We ran DFT-LDA on the strontium yttrium copper selenide SrYCuSe3 (space group Cmcm) and found that its calculated energy band gap is 1.0 eV. We ran DFT (r2SCAN) on ordered Ta1.5Nb0.5W (space group P4/mmm) and found that its c-axis resistivity–mean free path product is 11.71 10⁻¹⁶ Ω m². When the platinum palladium silicide PtPdSi4 (space group P4/mmm) (at 15 GPa) is calculated with hybrid DFT (HSE06), the calculated energy band gap is 0.0 eV. We ran DFT (r2SCAN) on the lithium zinc nitride Li4ZnN2 (space group R-3m) and found that its a is 3.601 Å, its c is 19.08 Å, its mass density is 2.817 g/cm^3 and its mean nearest-neighbour distance is 1.958 Å.